First-principles data

Calculations on Sc3GaN [Pm-3m, no. 221] with SevenNet-0 (machine-learned potential) yield a heat of formation of -1.24 eV atom⁻¹. Calculations on TiVAl2 [P4/mmm] with LDA yield a computed band-gap energy of 0.00 eV. With r²SCAN+rVV10, we obtain for VSnS3Te [P3m1, no. 156] a net spin moment of 0.22 μB/atom. With B3PW91, we obtain for RbMgTlF4 [I4mm] (on the lattice of KMgTlF4) a computed band-gap energy of 5.69 eV. Calculations on NiAu4In [P4/mmm] with HSE06 yield a V/N of 17.0 A^3/atom. With BEEF-vdW, we obtain for BaSn2O3 [C2/c, no. 15] a heat of formation of -1.92 eV atom⁻¹. With r2SCAN, we obtain for ZrPbO4 [I-4m2, no. 119] a V/N of 15.3 A^3/atom. With PET-MAD-S 1.6 (machine-learned potential), we obtain for Cu2S [Pn-3m, no. 224] (remark: without LO-TO splitting) a highest phonon wavenumber at q = 0 (without LO–TO splitting) of 426 cm⁻¹. Calculations on SrHgC2O6 [R-3, no. 148] with PBEsol yield a Debye characteristic temperature from elastic data of 240.7 K. With r²SCAN0, we obtain for Ba2SrS3 [P-3m1, no. 164] a computed band-gap energy of 4.07 eV. Calculations on ZrV2Ru3 [P4/mmm] with PBEsol yield a resistivity–mean free path product in the basal plane of 8.756 10⁻¹⁶ Ω m², a bulk resistivity × MFP, c direction of 12.74 10⁻¹⁶ Ω m², a Hill-averaged Poisson ratio of 0.349, a polycrystalline longitudinal sound velocity of 5.932 km/s, an isotropic aggregate VS of 2.858 km/s and a Debye characteristic temperature from elastic data of 392.7 K. With PBEsol, we obtain for Pb6Se4S [C2, no. 5] a polycrystalline shear modulus in the Voigt-Reuss-Hill approximation of 16.52 GPa, an isotropic Young's modulus in the Voigt–Reuss–Hill (VRH) scheme of 43.33 GPa, an ω_max(Γ) of the simulation cell of 183.6 cm⁻¹, a mixing enthalpy with respect to C2/m Pb6S5 and C2/m Pb6Se5 of 5.152 meV/atom, a Hill-averaged Poisson ratio of 0.311 and a polycrystalline longitudinal sound velocity of 2.691 km/s. With PBEsol, we obtain for Ba2IrAuN [P4/mmm] a heat of formation of -0.66 eV atom⁻¹. Calculations on YAgTe2 [C2/m, no. 12] with PBEsol (remark: doubtful: it relaxed to a cell whose proportions differ from the given one's by over 8%) yield an electron effective mass of 0.34 mₑ. With HSE06, we obtain for V5Mg [Cmmm, no. 65] (keeping the V5Al lattice) a density of states N(E) averaged over approximately EF ± 0.2 eV of 0.658 states/eV per atom. With HSE06, we obtain for Cd2Hg2ZnSe5 [Cm, no. 8] a computed minimum direct band gap of 0.835 eV.